DFT results

OH-terminated amorphous HfO2 (6.7 OH nm⁻²), reaction O-H* + HfCp(NMe2)3 → O-Hf(C5H5)(NMe2)2* + HNMe2 (HfCp(NMe2)3 = (cyclopentadienyl)tris(dimethylamido)hafnium) at a full inhibitor layer of 1,3-dimethylimidazol-2-ylidene (bound by IMe + H* → C5H9N2*; 0.8 per nm²), 1.19 nm² supercell by r²SCAN+rVV10 (remark: one patch of a glass that a learned potential made) -> reacting H-N distance at the transition state 1.35 Å, reacting Hf-O distance at the transition state 2.11 Å, reacting O-H distance at the transition state 1.18 Å, reacting Hf-N distance at the transition state 2.18 Å
amorphous Si3N4, surface groups: 4.3 NH2/nm² + 4.3 NH/nm², reaction [C4H10N]H* + Hf(NMe2)4 → [C4H10N]Hf(NMe2)3* + HNMe2 (Hf(NMe2)4 = tetrakis(dimethylamido)hafnium) at a full inhibitor layer of butylamine (bound by BuNH2 → C4H11N*; 1.7 per nm²), 1.16 nm² supercell by r²SCAN+rVV10 (remark: an unconfirmed saddle; one patch of a glass that a learned potential made; other bonds change too; the slab has a lower form) -> reacting H-N distance at the transition state (shorter of two) 1.28 Å, reacting H-N distance at the transition state (longer of two) 1.33 Å, reacting Hf-N distance at the transition state (shorter of two) 2.28 Å, reacting Hf-N distance at the transition state (longer of two) 2.32 Å
OH-terminated amorphous TiO2 (4.1 OH nm⁻²), reaction O-H* + Ti(NMe2)4 → O-Ti(NMe2)3* + HNMe2 (Ti(NMe2)4 = tetrakis(dimethylamido)titanium) at a full inhibitor layer of (dimethylamino)trimethylsilane (bound by SiMe3(NMe2) + H* → SiC3H9* + C2H7N; 3.4 per nm²), less one molecule per cell,, 1.46 nm² supercell by r²SCAN+rVV10 (remark: one patch of a glass that a learned potential made) -> reacting H-N distance at the transition state 1.42 Å, reacting Ti-O distance at the transition state 3.85 Å, reacting O-H distance at the transition state 1.12 Å, reacting Ti-N distance at the transition state 2.04 Å